Computed values

r2SCAN run on rhombohedral calcium platinum oxide Ca4PtO6 (R-3c) finished: shear modulus of elasticity = 56 GPa, E-modulus = 145 GPa
r2SCAN run on hexagonal La3IrIn5 intermetallic (P-62m) finished: shear modulus of elasticity = 38 GPa, E-modulus = 96 GPa
r2SCAN+U run on monoclinic cobalt manganese gold oxide CoMn2AuO6 (C2/m) finished: shear modulus of elasticity = 40 GPa, E-modulus = 107 GPa
r2SCAN run on trigonal TlY2Sc6Se3S9 (P-3m1) finished: shear modulus of elasticity = 18 GPa, E-modulus = 44 GPa
r2SCAN run on orthorhombic Ti3Mo2Tc2 intermetallic (Cmcm) finished: shear modulus of elasticity = 59 GPa, E-modulus = 163 GPa
r2SCAN run on Cs2Mg2RhSb3O12 (P-1) finished: shear modulus of elasticity = 34 GPa, E-modulus = 89 GPa
r2SCAN+rVV10 run on monoclinic W3Te2Se4 (Cm) finished: shear modulus of elasticity = 31 GPa, E-modulus = 75 GPa
r2SCAN run on rhombohedral CaGeF6 (R-3) finished: shear modulus of elasticity = 18 GPa, E-modulus = 36 GPa
r2SCAN run on tetragonal rhenium gold aluminum silicide ReAuAlSi (P4/nmm) finished: shear modulus of elasticity = 102 GPa, E-modulus = 262 GPa
r2SCAN run on CaRh3As2 (C2/m) finished: shear modulus of elasticity = 64 GPa, E-modulus = 168 GPa
r2SCAN+rVV10 run on tetragonal ordered MgTe0.25Se0.75 (P4/nmm) finished: shear modulus of elasticity = 41 GPa, E-modulus = 101 GPa
r2SCAN run on tetragonal lead tin oxide PbSn2O4 (P42/mbc) finished: shear modulus of elasticity = 17 GPa, E-modulus = 46 GPa
r2SCAN run on CsCl-type RhBe finished: shear modulus of elasticity = 113 GPa, E-modulus = 290 GPa
r2SCAN run on orthorhombic SrRuSn2 intermetallic (Cmcm) finished: shear modulus of elasticity = 33 GPa, E-modulus = 85 GPa
r2SCAN run on rhombohedral Ti6VZn3Ga6Al12 (R-3) finished: shear modulus of elasticity = 68 GPa, E-modulus = 170 GPa
r2SCAN+rVV10 run on orthorhombic GaAsO4 (Imma) finished: shear modulus of elasticity = 70 GPa, E-modulus = 174 GPa
r2SCAN run on SrLa3Cu2N4 (Amm2) finished: shear modulus of elasticity = 55 GPa, E-modulus = 140 GPa
r2SCAN+rVV10 run on Zn3WO6 (P-421m) finished: shear modulus of elasticity = 58 GPa, E-modulus = 153 GPa
r2SCAN+rVV10 run on RaAc5Sb2Te4 (P4/mmm) finished: shear modulus of elasticity = 26 GPa, E-modulus = 66 GPa
r2SCAN+rVV10 run on trigonal InRh12Sb10Se13 (P3) finished: shear modulus of elasticity = 70 GPa, E-modulus = 177 GPa
r2SCAN run on monoclinic FeGe16Si6O44(PO4) (C2) finished: shear modulus of elasticity = 30 GPa, E-modulus = 72 GPa
r2SCAN run on Ir4Be3Zn2 (I4/mmm) finished: shear modulus of elasticity = 105 GPa, E-modulus = 271 GPa
r2SCAN run on monoclinic magnesium hafnium molybdenum nitride MgHf4MoN6 (C2/m) finished: shear modulus of elasticity = 158 GPa, E-modulus = 396 GPa
r2SCAN run on tetragonal manganese beryllium phosphide MnBe2P2 (P-4m2) finished: shear modulus of elasticity = 43 GPa, E-modulus = 108 GPa
r2SCAN run on trigonal nickel gallium selenide NiGa2Se4 (P-3m1) finished: shear modulus of elasticity = 18 GPa, E-modulus = 44 GPa
r2SCAN run on tetragonal zirconium ruthenium aluminum carbide ZrRu6AlC2 (P4/mmm) finished: shear modulus of elasticity = 163 GPa, E-modulus = 408 GPa
r2SCAN run on monoclinic titanium tantalum carbide Ti4Ta2C5 (C2/m) finished: shear modulus of elasticity = 170 GPa, E-modulus = 409 GPa
r2SCAN run on BaTi15C12O6 (P-31m) finished: shear modulus of elasticity = 100 GPa, E-modulus = 252 GPa
r2SCAN run on tetragonal iron aluminum germanide Fe6AlGe (P4/mmm) finished: shear modulus of elasticity = 66 GPa, E-modulus = 175 GPa
r2SCAN run on monoclinic Na2Zn3O2Se2 (C2/c) finished: shear modulus of elasticity = 20 GPa, E-modulus = 52 GPa
r2SCAN+rVV10 run on orthorhombic cadmium aluminum sulfide Cd2Al4S7 (Fmm2) finished: shear modulus of elasticity = 23 GPa, E-modulus = 59 GPa
r2SCAN run on orthorhombic BaGeC (Immm) finished: shear modulus of elasticity = 33 GPa, E-modulus = 81 GPa